TiP-type ZrAs (P63/mmc); WC; ΔH<sub>f</sub>: -1.23 eV atom⁻¹